When a S atom occupying a Br lattice site (S_{Br}) in RhTe6Br3 (#167) (substitution level 1/12) is calculated with PET-OMat-S+D3(BJ) (machine-learned potential), the substitution energy is 1.15 eV. When a P atom occupying a Se lattice site (P_{Se}) in tricobalt tetraselenide (Co3Se4) (#141) (substitution level 1/16) is calculated with SCAN+rVV10 (remark: doubtful: it includes the strain energy of another functional's geometry), the substitution energy is 0.46 eV. We ran DFT (PBEsol) on W substituting for Ti in Heusler TiCo2Al (Fm-3m) (1 in 8) and found that its substitution energy is 1.59 eV. We ran r²SCAN+SOC on a Te atom occupying a S lattice site (Te_{S}) (site 2 of 4) in a sheet of TaMo3S4Se4 (substitution level 1/12) (remark: doubtful: it includes the strain energy of another functional's geometry) and found that its substitution energy is 1.18 eV.